Q: What does r2SCAN+rVV10 give for the reaction O-H* + SiMe3(OMe) + NH3 → O-SiMe3* + MeOH + NH3 (first ligand exchange) on hydroxylated α-cristobalite SiO2(101) with 4.9 single silanols per nm² (1.63 nm² cell)?
A: The zero-point correction to the co-adsorption energy of both molecules before reaction is 0.11 eV and the zero-point vibrational energy (ZPVE) correction to the reaction energy between separated reactants and separated products is 0.02 eV.

Q: What does r²SCAN give for an In atom (bonded to 4 O and 1 H; to 4 O without the defect; 2.15 Å from the defect) at interstitial H (charge -1; as H on metal; nearest metals Zn at 1.6 Å, In at 2.1 Å, Zn at 2.8 Å, In at 3.0 Å and Ga at 3.3 Å) in amorphous InGaZnO4 (remark: such values missed their lab check, which had only other elements; a learned potential made the glass; usually not the lowest form at this charge)?
A: The ¹¹⁵In NQCC (C_Q) is -111 MHz and the asymmetry ηQ of the quadrupole coupling tensor is 0.68.